compound & space group & case & functional & remark & result \\
\hline
RhTe2Zr6 & P-62m & dilute-limit Sn incorporation & r²SCAN & it replaces Te & heat of solution at saturation -0.24 eV; change of volume 0.8 Å³ per solute atom \\
purple plague (Al2Au) & Fm-3m & dilute-limit Cu incorporation & r²SCAN & it replaces Au & heat of solution at saturation 0.05 eV; change of volume -6.7 Å³ per solute atom; strongest binding with a neighbouring vacancy 0.00 eV \\
Ca4Ni3C5 & C2/m & dilute Nb solute & r²SCAN & it replaces Ni & heat of solution at saturation 2.10 eV; change of volume 14.7 Å³ per solute atom \\
Ir2O7Y2 & Fd-3m & dilute-limit Cu incorporation & r²SCAN & it replaces Y & heat of solution at saturation 0.44 eV; change of volume -5.3 Å³ per solute atom; solute moment 0.1 μB \\